With PET-OMAD-S (machine-learned potential), we obtain for the Y-V-Al compound YVAl₆ [Cmmm] (Amm2 ordering, 80% unlike pairs) a shear modulus (VRH average) of 62.83 GPa, a Young's modulus (Voigt–Reuss–Hill average) of 154.1 GPa, a frequency of the highest optical mode at Γ in the computed cell of 367.5 cm-1, an energy difference ΔE with respect to the I4mm ordered configuration of 27.84 meV/atom, a ν (Hill average) of 0.227 and a polycrystalline longitudinal elastic wave velocity v_l of 6.875 km s⁻¹. With r²SCAN, we obtain for In₂GaP₂As [I-4m2] a shear modulus (VRH average) of 37.26 GPa, a Young's modulus (Voigt–Reuss–Hill average) of 94.86 GPa, an elastic stiffness constant C11 of 127.0 GPa, an elastic stiffness constant C12 of 27.78 GPa and an elastic stiffness constant C13 of 52.55 GPa. Calculations on Sc2AlInN4 [Fmmm] with PET-OMat-S (machine-learned potential) yield a shear modulus (VRH average) of 121.8 GPa, a Young's modulus (Voigt–Reuss–Hill average) of 302.9 GPa, a frequency of the highest optical mode at Γ in the computed cell of 661.8 cm-1, an energy difference ΔE with respect to the Pmm2 ordered configuration of 6.927 meV/atom, a ν (Hill average) of 0.244 and a polycrystalline longitudinal elastic wave velocity v_l of 8.216 km s⁻¹. With GGA-PBEsol, we obtain for HTlO₂ [Pa-3] a shear modulus (VRH average) of 42.50 GPa, a Young's modulus (Voigt–Reuss–Hill average) of 115.4 GPa, an elastic stiffness constant C11 of 186.8 GPa, an elastic stiffness constant C12 of 109.5 GPa, an elastic stiffness constant C44 of 45.26 GPa and a ν (Hill average) of 0.358. Calculations on ordered Ta₀.₅Nb₀.₅C [Cm] with PET-OMat-S (machine-learned potential) yield a shear modulus (VRH average) of 170.0 GPa and a Young's modulus (Voigt–Reuss–Hill average) of 428.7 GPa. With PET-MAD-S 1.6 (machine-learned potential), we obtain for gallium aluminum phosphide (Ga₂AlP₃) [I-4m2] a shear modulus (VRH average) of 48.41 GPa, a Young's modulus (Voigt–Reuss–Hill average) of 120.5 GPa, an elastic stiffness constant C11 of 152.3 GPa, an elastic stiffness constant C12 of 26.27 GPa, an elastic stiffness constant C13 of 57.32 GPa and an elastic stiffness constant C33 of 122.8 GPa. With MACE-MPA-0 (machine-learned potential), we obtain for Mg₄SSeTe₂ [P3m1] a shear modulus (VRH average) of 14.82 GPa, a Young's modulus (Voigt–Reuss–Hill average) of 39.97 GPa, an elastic stiffness constant C11 of 65.44 GPa, an elastic stiffness constant C12 of 35.83 GPa, an elastic stiffness constant C13 of 30.59 GPa and an elastic stiffness constant C33 of 70.43 GPa. With PET-OMat-S (machine-learned potential), we obtain for the Mn-Pt-Ni compound Mn₂PtNi [Pmmm] a shear modulus (VRH average) of 56.26 GPa, a Young's modulus (Voigt–Reuss–Hill average) of 148.7 GPa, a ν (Hill average) of 0.321, a polycrystalline longitudinal elastic wave velocity v_l of 4.394 km s⁻¹, a v_t (polycrystal) of 2.255 km s⁻¹ and an elastic Debye temperature θ_D of 314.7 K. With SevenNet-0 (machine-learned potential), we obtain for palladium nickel platinum germanide (Pd₂NiPtGe₄) [Pm] a shear modulus (VRH average) of 19.86 GPa, a Young's modulus (Voigt–Reuss–Hill average) of 56.57 GPa, a ν (Hill average) of 0.424, a polycrystalline longitudinal elastic wave velocity v_l of 3.895 km s⁻¹, a v_t (polycrystal) of 1.416 km s⁻¹ and an elastic Debye temperature θ_D of 190.5 K. Calculations on the Fe-Pt-Pd-Ni compound FePtPdNi [Pmm2] with EAM (force field) yield a shear modulus (VRH average) of 55.13 GPa, a Young's modulus (Voigt–Reuss–Hill average) of 150.1 GPa, a ν (Hill average) of 0.361, a polycrystalline longitudinal elastic wave velocity v_l of 4.367 km s⁻¹, a v_t (polycrystal) of 2.034 km s⁻¹ and an elastic Debye temperature θ_D of 290.3 K. With SevenNet-l3i5 (machine-learned potential), we obtain for ScInTe2H2 [Pmm2] (remark: doubtful: it relaxed to a cell whose proportions differ from the given one's by over 8%) a shear modulus (VRH average) of 14.17 GPa and a Young's modulus (Voigt–Reuss–Hill average) of 38.80 GPa. Calculations on bismuth iron nickel oxide (Bi₂FeNiO₆) [R3] with SevenNet-l3i5 (machine-learned potential) yield a shear modulus (VRH average) of 39.72 GPa, a Young's modulus (Voigt–Reuss–Hill average) of 98.95 GPa, an elastic stiffness constant C11 of 169.9 GPa, an elastic stiffness constant C12 of 85.72 GPa, an elastic stiffness constant C13 of 33.44 GPa and an elastic stiffness constant C33 of 56.24 GPa.